Ru monomer on bare RuAl(110)
functional: transition-state theory on r²SCAN+rVV10 with rev-vdW-DF2's prefactor
remark: this method missed its lab check on barriers; functionals disagree on its spin; the slab's magnetism may be an artefact
jump rate per path along the easiest diffusion direction at 25 °C: 0.47 s⁻¹
jump rate per path along the easiest diffusion direction at 100 °C: 170 s⁻¹
jump rate per path along the easiest diffusion direction at 250 °C: 130000 s⁻¹
jump rate per path along the easiest diffusion direction at 400 °C: 5.3e+06 s⁻¹

clean molybdenum (110) surface, reaction SiMe3(NHSiMe3) → SiMe3* + NHSiMe3* (SiMe3(NHSiMe3) = hexamethyldisilazane), slab cell with a surface area of 1.12 nm²
functional: r²SCAN+rVV10
remark: not checked against measurements
reaction energy to the adsorbed products, relative to the separated reactants: -2.44 eV

gallium zinc oxide (amorphous, 1 Ga per 2 Zn), O atom (bonded to 2 Ga and 2 Zn; 3.10 Å from the defect) at an O vacancy (charge 0; the missing O was bonded to 2 Ga and 1 Zn; nearest metals Ga at 1.5 Å, Ga at 1.6 Å, Zn at 2.0 Å, Zn at 2.7 Å and Zn at 3.6 Å)
functional: HSE06 on r²SCAN geometries
remark: such values missed their lab check; a learned potential made the glass
¹⁷O quadrupolar coupling constant C_Q: 2.44 MHz

Cu (space group Fm$\bar{3}$m), Pt on Cu's site at the intrinsic stacking fault on (111)
functional: PBEsol on r²SCAN geometries
remark: not checked against measurements
ΔE$_{seg}$ (site adjacent to the fault plane, nearest position, negative = segregation favored): 0.006 eV
segregation energy at the lowest-energy site near the fault (negative = bound): -0.006 eV

3C-GaP, V$_\text{P}$ center, charge -2, spin 1/2, about C2 symmetry, nucleus: Ga with 4 P at 2.37 to 2.39 Å, 4.26 Å from the atom with the most spin, mean of 2 alike
functional: r²SCAN on HSE06 geometries
remark: this charge is never the stable one
spin-up minus spin-down electron count in the atom's Voronoi cell: 0.028 electrons

(Mg, W)-codoped w-GaN with Mg on 25% and W on 8.33% of cation sites, zero pressure, one Ga$_{32}$Mg$_{12}$W$_4$N$_{48}$ SQS
functional: HSE06
remark: not checked against measurements
stiffened longitudinal acoustic velocity along c: 7.03 km s⁻¹

CH$_3$C adlayer on the Si-terminated HfSi(210) surface (b < c < a), lateral cell area: 1.07 nm²
functional: RPBE//rev-vdW-DF2
remark: not checked against measurements
ΔE$_f$ per adsorbate at 8.4 nm^-2 vs. CH$_4$(g) and H$_2$(g), mean: 3.00 eV
ΔE$_f$ per adsorbate at 9.4 nm^-2 vs. CH$_4$(g) and H$_2$(g), mean: 3.20 eV
ΔE$_f$ per adsorbate at 10.3 nm^-2 vs. CH$_4$(g) and H$_2$(g), mean: 3.47 eV
ΔE$_f$ per adsorbate at 11.2 nm^-2 vs. CH$_4$(g) and H$_2$(g), mean: 3.64 eV

amorphous InGaZnO$_4$ generated with a cooling rate of 3 K/ps, O atom (bonded to 1 In and 2 Ga at 1.81 to 2.15 Å), undefected host, quenched structure no. 5
functional: LAK on r²SCAN geometries
remark: such values missed their lab check; a learned potential made the glass
¹⁷O quadrupolar coupling constant C_Q: 4.82 MHz

single N-for-O substitution in an amorphous oxide with cation composition In:Ga:Zn = 1:1:2, at an O position whose bonds measured 1.80 and 1.88 Å to Ga and 1.96 Å to Zn before the defect was introduced
functional: HSE06
remark: a learned potential made the glass; not checked against measurements, and a related check on crystals missed; a single hole may be bound too weakly; one site in one model
effective electron–electron correlation energy U: 0.53 eV

cubic rocksalt (B1) AlN with 16.7% gadolinium substitution on the cation sublattice, zero pressure, one Al$_{40}$Gd$_8$N$_{48}$ SQS
functional: PBEsol
remark: the same calculation in r2SCAN+rVV10 missed its lab check
relative energy with respect to the wurtzite phase: 323.5 meV per formula unit

wurtzite GaN (space group P6$_3$mc), (Al$_\text{Ga}$ + N$_\text{i}$) complex, charge +1, spin 1, about Cs symmetry, nucleus: Ga with 4 N at 1.90 to 1.98 Å, 2.68 Å from the atom with the most spin
functional: PBEsol on HSE06 geometries
remark: the isotropic part lacks core polarization
A$_{iso}$(⁶⁹Ga): 62.1 MHz
⁶⁹Ga anisotropic hyperfine parameter b (A∥ = a + 2b): 12.3 MHz

ZnF2(110), reaction Zn* + F* + CH4(g) → Zn(CH3)* + HF(g) at a top Zn atom (originally bonded to 5 F), 1.65 nm² cell
functional: ωB97M-V//r²SCAN+rVV10
remark: not checked against measurements
energy change on ligand uptake: 2.11 eV

SiMe3Cl adsorbed on Si(100)-(2×1), with one OH and one H on each dimer, and every OH on the same side of the row, intact molecule, surface coverage 0.85 nm^-2
functional: RPA@PBEsol//r²SCAN+rVV10
remark: not checked against measurements
binding energy to the surface (negative if bound): -0.33 eV

TiOsGe (space group Ima2), at the r2SCAN equilibrium geometry, lattice constants ordered c < a < b
functional: PBEsol
⟨v$_F$⟩: 2.43 ×10⁵ m/s

α-Al2O3 (space group R-3c), P on Al's site, charge -2, P relaxed off the site, no free-carrier scattering, 1e20 defects/cm³
functional: r²SCAN + T-matrix and Boltzmann transport
remark: this method missed its lab check on dopants that give free carriers
average mass-only phonon-defect scattering rate at 2 THz: 0.0016 ns⁻¹
average mass-only phonon-defect scattering rate at 3 THz: 0.0088 ns⁻¹
average mass-only phonon-defect scattering rate at 4 THz: 0.032 ns⁻¹
average mass-only phonon-defect scattering rate at 6 THz: 0.28 ns⁻¹
average mass-only phonon-defect scattering rate at 8 THz: 1.7 ns⁻¹
average mass-only phonon-defect scattering rate at 12 THz: 2.3 ns⁻¹

monoclinic HfO2 (space group P21/c), F on O's site next to interstitial H, charge +1, spin 1/2, on the O site with 3 Hf at a mean 2.08 Å, about C1 symmetry, nucleus: O with 4 Hf at 2.12 to 2.29 Å, 2.13 Å from the atom with the most spin
functional: PBEsol on HSE06 geometries
remark: this charge is never the stable one
isotropic ¹⁷O HFCC: -0.43 MHz
¹⁷O anisotropic hfi parameter (A∥ − a)/2: -5.99 MHz
spin-up minus spin-down electron count in the atom's Voronoi cell: 0.075 electrons

gas-phase reaction SiMe2(OMe)2 + NH3 → SiMe(NH2)(OMe)2 + CH4
functional: transition-state theory on ωB97M-V//PBE0-D3(BJ)
remark: not checked against measurements; the barrier from the reactants' complex may be much higher
lg(k′/s⁻¹) at 200 °C and 100 Pa coreactant partial pressure, pseudo-first-order: -20.3
lg(k′/s⁻¹) at 300 °C and 100 Pa coreactant partial pressure, pseudo-first-order: -16.4
lg(k′/s⁻¹) at 400 °C and 100 Pa coreactant partial pressure, pseudo-first-order: -13.5

gas-phase dissociative electron attachment e⁻ + Ta(NtBu)F2 → TaF2⁻ + NtBu
functional: r²SCAN-D4//ωB97X-D3(BJ)
remark: not checked against measurements; a ground state's spin is unsure
minimum energy thermochemically required for the reaction at 0 K: 4.80 eV

splitting of chemisorbed HCN into adsorbed CN and a hydrogen adatom on Al-terminated θ-CuAl$_2$(001)
functional: RPBE//rev-vdW-DF2
remark: not checked against measurements; the surface itself rearranges
ΔE$_{rxn}$ (species adsorbed separately): 0.41 eV

gaseous SiHEt, name: ethylhydridosilicon
functional: ωB97X-D3(BJ)
zero-point energy: 1.972 eV

the gas-phase reaction W(OMe)5 → W(OMe)4 + OMe
functional: ωB97M(2)//PBE0-D3(BJ)
remark: not checked against measurements
bond dissociation enthalpy at 298 K: 309.1 kJ/mol

TiN(100) (clean surface), reaction Mo(PhEt)2 → C16H19Mo* + H* (by C-H scission, on the surface's metal atoms; Mo(PhEt)2 = bis(ethylbenzene)molybdenum) at a full inhibitor layer of 3-hexyne (bound by hexyne → C6H9* + ½ H2; 2.8 per nm²), less one molecule per cell,, at a gas pressure of 10 Pa, in a 1.78 nm² simulation cell
functional: transition-state theory on r²SCAN+rVV10
remark: not checked against measurements; a structure isn't fully relaxed; an unconfirmed saddle; with estimated vibrations
log10 of the reactive sticking coefficient at 250 °C: -8.9

Na adatom on a free-standing 1T-PtSe$_2$ monolayer containing a single top-layer Se vacancy
functional: HSE06+rVV10 on r²SCAN+rVV10 geometries
remark: not checked against measurements
E$_a$ for penetration of the sheet from above, from the landing site: 2.82 eV
crossing barrier from the lower face to the upper face, with the landed adatom as initial state: 2.51 eV

quartz (SiO$_2$) (space group P3$_2$21), (Al$_\text{Si}$ + Al$_\text{Si}$) complex, charge -1, spin 1/2, about C1 symmetry, nucleus: Si with 4 O at 1.58 to 1.62 Å, 3.92 Å from the atom with the most spin
functional: PBEsol on HSE06 geometries
remark: the isotropic part lacks core polarization
Si-29 contact hyperfine constant: 4.00 MHz
axial component b of the ²⁹Si hyperfine tensor (A∥ = a + 2b): -0.51 MHz